Task: estimate the r2SCAN+rVV10 result for Cu substituting for Ag in AgFeS2 in I-42d (1 in 16).
Answer: M_tot per cell 0.000 μ_B and largest local spin magnetic moment μ_spin 3.462 μ_B